Computed values

r2SCAN with HSE06 band edges run on Bi₂Mo₃O₁₂ (space group P2₁/c, monoclinic), Mn at the Mo position (Mn_Mo), 4e (0.26, 0.13, 0.8) finished: (+1/0) CTL above the VBM = 1.27 eV, (+1/0) CTL below the CBM = 2.42 eV
r2SCAN with HSE06 band edges run on B8 BaO, H in an interstitial position (Hᵢ), at the defect's most favorable μ limit (remark: further charges may be stable) finished: energy of formation for net charge +1 with the electron chemical potential at the VBM = -1.29 eV
r2SCAN+rVV10 and r2SCAN run on C10H10LiNO3 (space group C2) finished: polaron mass for holes = 15 m0
r2SCAN with HSE06 band edges run on Ba₆SnNb₄O₁₈ (space group R3̄m, rhombohedral), Sn-on-Nb antisite defect (Sn_Nb), Wyckoff position 6c at (0, 0, 0.28), growth conditions giving the defect its lowest formation energy finished: energy of formation for net charge 0 with the electron chemical potential at the VBM = 1.53 eV, energy of formation for net charge -1 with the electron chemical potential at the VBM = 2.33 eV
r2SCAN+U run on Mn₃Cr₄CmO₁₂ (space group Im3̄, cubic), T = 600 K finished: frequency at 50% cumulative lattice thermal conductivity for 100 nm grains = 111 cm^-1, frequency at 90% cumulative lattice thermal conductivity for 100 nm grains = 379 cm^-1
r2SCAN + SOC run on Zr6NiZn5 (space group Immm) finished: MAE density = 0.025 MJ/m³, magnetic anisotropy ΔE = 0.034 meV per magnetic atom
DFT-r2SCAN run on CaLaO(BO₃) (space group Pnma, orthorhombic), T = 300 K finished: frequency below which phonons contribute 90% of κL = 255 cm^-1
DFT-r2SCAN run on La2PtCuAu (space group P21/m) finished: electric field gradient (EFG) Vzz at platinum nuclei = 30.8 ×10²¹ V/m², Pt quadrupolar asymmetry parameter ηQ = 0.80